Calculated properties

BaPt2Zn2 (space group I4/mmm), at 1 GPa / hybrid DFT (HSE06) / V/N: 21 Å³ per atom
La$_2$InFeO$_6$ (space group R$\bar{3}$, No. 148), lattice parameters set to La$_2$GaFeO$_6$ values / optB86b-vdW / density of states within about 0.2 eV of the Fermi energy: 0.657 states/eV per atom / spin polarisation of the electronic states near the Fermi level: -100 % / largest local magnetic moment (spin contribution): 0.906 Bohr magnetons